DFT results

According to r2SCAN, rhombohedral Fe1 In1 La2 O6 (R3̄) (in the unit cell of La₂GaFeO₆) has a lowest optical phonon at the zone centre (negative if imaginary) of -58.11 cm⁻¹.

According to HSE06+D3(BJ), trigonal Hf1 S3 Se5 Sn3 (P3m1) (+1.5% [112̄0] uniaxial strain) has a calculated smallest direct gap of 1.494 eV, an energy relative to the unstrained cell of 1.905 meV/atom and a uniaxial stress, positive in tension of 1.706 GPa.

According to CHGNet 0.3.0 (machine-learned potential), trigonal Co5 Pd1 (P3̄m1) has a lowest optical phonon at the zone centre (negative if imaginary) of -62.72 cm⁻¹.

According to PBEsol, Mg2NbRh4In (P4/mmm) has an elastic constant C44 of 93.64 GPa, a Poisson's ratio (Hill average) of 0.319, a longitudinal speed of sound in a polycrystal of 5.413 km/s, a transverse speed of sound in a polycrystal of 2.788 km/s and an elastic Debye temperature of 375.3 K.